Calculated properties

| crystal | system | functional | remark | result |
|---|---|---|---|---|
| a-Al2O3 with an OH site density of 7.2 sites/nm² | reaction [C6H5N]H* + InCp → [C6H5N]In* + CpH (InCp = (cyclopentadienyl)indium) at a full inhibitor layer of aniline (bound by aniline + OH* → C6H6N* + H2O; 4.5 per nm²), at a gas pressure of 10 Pa, in a 1.11 nm² simulation cell | transition-state theory on HSE06-D3(BJ)//r²SCAN+rVV10 | not checked against measurements; from a constrained structure, not a true saddle; one patch of a glass that a learned potential made; the final products' energy is unknown; the slab has a lower form; with estimated vibrations | base-10 logarithm of the per-site net rate in s⁻¹ at 150 °C, assuming no competing reactions -40.3; base-10 logarithm of the per-site net rate in s⁻¹ at 250 °C, assuming no competing reactions -32.6; base-10 logarithm of the per-site net rate in s⁻¹ at 350 °C, assuming no competing reactions -27.3 |
| bare NiAl(110) | reaction Hf(NMe2)4 → Hf(NMe2)3* + NMe2* (Hf(NMe2)4 = tetrakis(dimethylamido)hafnium) at a full inhibitor layer of butanethiol (bound by BuSH → C4H9S* + ½ H2; 6.5 per nm²), 0.92 nm² cell, gas at 10 Pa | transition-state theory on r²SCAN+rVV10 | not checked against measurements; a product has no bond to the surface, and might desorb; a surface atom is drawn up, over an unknown barrier; an inhibitor lifts off the surface, over an unknown barrier; an unconfirmed saddle; crowded by its periodic images; includes a rearrangement of the surface; the product can fall back, so it assumes a further step that takes 1 s; with estimated vibrations | base-10 logarithm of the per-site net rate in s⁻¹ at 150 °C, assuming no competing reactions -37.6; base-10 logarithm of the per-site net rate in s⁻¹ at 250 °C, assuming no competing reactions -34.2; base-10 logarithm of the per-site net rate in s⁻¹ at 350 °C, assuming no competing reactions -31.9 |
| a-SiO2 with an OH site density of 4.1 sites/nm² | reaction O-H* + Ta(NtBu)(NMe2)3 → O-Ta(NHtBu)(NMe2)3* (Ta(NtBu)(NMe2)3 = (tert-butylimido)tris(dimethylamido)tantalum) at a full inhibitor layer of (dimethylamino)trimethylsilane (bound by SiMe3(NMe2) + H* → SiC3H9* + C2H7N; 2.8 per nm²), at a gas pressure of 10 Pa, in a 1.45 nm² simulation cell | transition-state theory on optB88-vdW//r²SCAN+rVV10 | not checked against measurements; one patch of a glass that a learned potential made; the product can fall back, so it assumes a further step that takes 1 s; the slab has a lower form; with estimated vibrations | base-10 logarithm of the per-site net rate in s⁻¹ at 150 °C, assuming no competing reactions -29.6; base-10 logarithm of the per-site net rate in s⁻¹ at 250 °C, assuming no competing reactions -27.3; base-10 logarithm of the per-site net rate in s⁻¹ at 350 °C, assuming no competing reactions -25.7 |
| bare Co(0001) | reaction [C2H5O]* + MoCl5 → Cl* + [C2H5O]MoCl4* at a full inhibitor layer of ethanol (bound by EtOH → C2H5O* + ½ H2; 5.4 per nm²), less one molecule per cell,, 1.47 nm² cell, gas at 10 Pa | transition-state theory on rev-vdW-DF2//r²SCAN+rVV10 | not checked against measurements; from a constrained structure, not a true saddle; its electronic state is in doubt; the product can fall back, so it assumes a further step that takes 1 s; the reference layer relaxed to a lower form; with estimated vibrations | base-10 logarithm of the per-site net rate in s⁻¹ at 250 °C, assuming no competing reactions 1.3; base-10 logarithm of the per-site net rate in s⁻¹ at 400 °C, assuming no competing reactions 3.6; base-10 logarithm of the per-site net rate in s⁻¹ at 550 °C, assuming no competing reactions 3.5 |